DFT (r2SCAN) run on ordered Cs₀.₅Rb₀.₅CaBi (P4mm) finished: energy of formation = -0.90 eV per atom